| Formula | Space group | Case | Functional | Remark | Result |
|---|---|---|---|---|---|
| tetragonal O₃PbTi | - | Mn interstitial defect (Mnᵢ), chemical potentials referenced to the elemental phases | rev-vdW-DF2 with HSE06 band edges | a lower state may be missing; not checked against measurements | midgap formation energy 0.22 eV; lowest-formation-energy charge state at midgap 2 e |
| luzonite Ga3AlAs4 | P-43m | Ru on Al's site, an ordered alloy, with the pure elements as reservoirs | DFT-HSE06 | a hybrid suits this metal reservoir poorly; not checked against measurements | midgap formation energy 2.39 eV; lowest-formation-energy charge state at midgap 0.00 e; formation energy in the +1 charge state with the Fermi level at the valence band maximum 1.64 eV; formation energy in the 0 charge state with the Fermi level at the valence band maximum 2.39 eV; formation energy in the -1 charge state with the Fermi level at the valence band maximum 3.57 eV; formation energy in the -2 charge state with the Fermi level at the valence band maximum 5.15 eV |
| MgAl2O4 spinel | Fd-3m | Pt on Mg's site, with the pure elements as reservoirs | DFT-HSE06 | a hybrid suits this metal reservoir poorly; not checked against measurements | midgap formation energy 8.45 eV; lowest-formation-energy charge state at midgap 0.00 e; formation energy in the +3 charge state with the Fermi level at the valence band maximum 3.95 eV; formation energy in the +2 charge state with the Fermi level at the valence band maximum 4.61 eV; formation energy in the +1 charge state with the Fermi level at the valence band maximum 5.55 eV; formation energy in the 0 charge state with the Fermi level at the valence band maximum 8.45 eV |
| Al₇BN₈ | Cm | Ar interstitial defect (Arᵢ), ordered compound, μ_i set to the pure elements | rev-vdW-DF2 with HSE06 band edges | a lower state may be missing; not checked against measurements | midgap formation energy 7.60 eV; lowest-formation-energy charge state at midgap 0.00 e |
| alpha-TeO2 | P41212 | P on O's site, with the pure elements as reservoirs | rev-vdW-DF2 with HSE06 band edges | not checked against measurements | midgap formation energy 2.17 eV; lowest-formation-energy charge state at midgap 1 e |
| AlAs₈Ga₇ | F4̄3m | Pb-on-Al substitution (PbAl), ordered compound, μ_i set to the pure elements | rev-vdW-DF2 with HSE06 band edges | not checked against measurements | midgap formation energy 2.10 eV; lowest-formation-energy charge state at midgap 1 e |
| CdMg₃Te₄ | P4̄3m | Li-on-Mg substitution (LiMg), ordered compound, μ_i set to the pure elements | DFT-HSE06 | not checked against measurements | midgap formation energy 0.49 eV; lowest-formation-energy charge state at midgap -1 e; formation energy in the +1 charge state with the Fermi level at the valence band maximum 1.03 eV; formation energy in the -1 charge state with the Fermi level at the valence band maximum 1.86 eV |
| zinc-blende SZn | - | Ru-on-Zn substitution (RuZn), chemical potentials referenced to the elemental phases | DFT-HSE06 | a hybrid suits this metal reservoir poorly; not checked against measurements | midgap formation energy 3.00 eV; lowest-formation-energy charge state at midgap 0.00 e; formation energy in the +2 charge state with the Fermi level at the valence band maximum 1.18 eV; formation energy in the +1 charge state with the Fermi level at the valence band maximum 1.69 eV; formation energy in the 0 charge state with the Fermi level at the valence band maximum 3.00 eV; formation energy in the -1 charge state with the Fermi level at the valence band maximum 5.15 eV |
| Al₄AsSb₃ | P4̄3m | Ga-on-Al substitution (GaAl), ordered compound, μ_i set to the pure elements | DFT-HSE06 | not checked against measurements | midgap formation energy 0.15 eV; lowest-formation-energy charge state at midgap 0.00 e; formation energy in the 0 charge state with the Fermi level at the valence band maximum 0.15 eV |
| Pb2ZrTiO6 | R3m | Au on Ti's site, with the pure elements as reservoirs | rev-vdW-DF2 with HSE06 band edges | not checked against measurements | midgap formation energy 9.39 eV; lowest-formation-energy charge state at midgap -3 e |
| zinc-blende AsB | - | Mn interstitial defect (Mnᵢ), chemical potentials referenced to the elemental phases | rev-vdW-DF2 with HSE06 band edges | a lower state may be missing; not checked against measurements | midgap formation energy 3.47 eV; lowest-formation-energy charge state at midgap 0.00 e |
| orthorhombic Sb2Se3 | Pnma | interstitial Cl, with the pure elements as reservoirs | r2SCAN+rVV10 with HSE06 band edges | a lower state may be missing; not converged with the cell's size; not checked against measurements | midgap formation energy -0.12 eV; lowest-formation-energy charge state at midgap -1 e |